Computed values

C₁₄H₂₀O₄ (No. 2) was studied in r²SCAN+rVV10, where its shear elastic modulus equals 7.7 GPa, its Young's modulus equals 20.0 GPa, its ν equals 0.30, its ρ equals 1.49 g cm⁻³, its bulk modulus of elasticity equals 16.5 GPa and its elastic anisotropy (universal index) equals 2.6.

Ag₂SrP₄O₁₂ (No. 125) was studied in r²SCAN, where its average QTAIM atomic volume of Ag equals 19.1 Å3, its average QTAIM atomic volume of Sr equals 16.3 Å3, its average QTAIM atomic volume of P equals 2.9 Å3 and its average QTAIM atomic volume of O equals 15.1 Å3.

Al₂GaInCl₈ (No. 164) was studied in HSE06, where its theoretical band gap equals 4.71 eV.

Pd₄Ca (No. 87) was studied in r²SCAN, where its Pd–Pd nearest-neighbor distance equals 2.71 Å and its NN Ca–Pd separation equals 2.85 Å.

Ta2Se (P4/nmm) was studied in r²SCAN+rVV10, where its electric field gradient Vzz at Se equals 6.57 ×10²¹ V/m² and its asymmetry parameter η of the Se EFG tensor equals 0.00.

AuAs (No. 131) was studied in r²SCAN, where its shear elastic modulus equals 14.4 GPa, its Young's modulus equals 40.8 GPa, its ν equals 0.42, its ρ equals 9.31 g cm⁻³, its bulk modulus of elasticity equals 82.2 GPa and its elastic anisotropy (universal index) equals 5.9.

Within r²SCAN+U, CeCu3Cr4O12 (Im-3) is found to have a logarithmic derivative of the magnetic moment with respect to volume of 0.37 and a bulk modulus of elasticity of 228 GPa.

CaAu6Sn (P-1) was studied in r²SCAN, where its interband imaginary permittivity ε″ at 0.5 eV equals 81, its interband imaginary permittivity ε″ at 0.75 eV equals 66, its interband imaginary permittivity ε″ at 1 eV equals 50, its interband imaginary permittivity ε″ at 1.25 eV equals 40, its interband imaginary permittivity ε″ at 1.5 eV equals 27 and its interband imaginary permittivity ε″ at 2 eV equals 14.